Computed values

| crystal | case | functional | remark | result |
|---|---|---|---|---|
| O2 interstitial in amorphous InGaZnO4 with a low mass density of 4.75 g cm⁻³ | adjacent to a void, where the 0 charge state is a spin-triplet O2 molecule with one O coordinated to no cation and the other to Zn at 2.49 Å, Fermi energy at the conduction band edge, with respect to gaseous O2 | HSE06 (relaxed in HSE06) | a learned potential made the glass; not checked against measurements, and a related check on crystals missed; without dispersion; one site in one model | formation energy (charge -1) -0.64 eV; formation energy (charge -2) -0.44 eV |
| CH2NH2_ads on ruthenium (10-15) | - | optB88-vdW//rev-vdW-DF2 | the same calculation in rev-vdW-DF2 missed its lab check | formation energy (against CH4(g), NH3(g) and H2(g)) -0.29 eV |
| MoCpN adsorbed on Mo(110) | - | RPBE//rev-vdW-DF2 | the same calculation in rev-vdW-DF2 missed its lab check | formation energy (against Mo(s), CH4(g), NH3(g) and H2(g)) 5.44 eV |